| Formula | Space group | System | Functional | a-axis length [Å] | Unit cell dimension b [Å] | Cell length c [Å] | Density [g/cc] | Mean nearest-neighbour distance [Å] | Shortest Se–neighbor distance in the first coordination shell [Å] |
|---|---|---|---|---|---|---|---|---|---|
| ordered Hf0.75Zr0.25Se2 | Amm2, no. 38 | -0.5% biaxial strain in the (001) plane | DFT-PBEsol | 4.548 | 9.072 | 13.31 | 7.613 | 2.645 | 2.638 |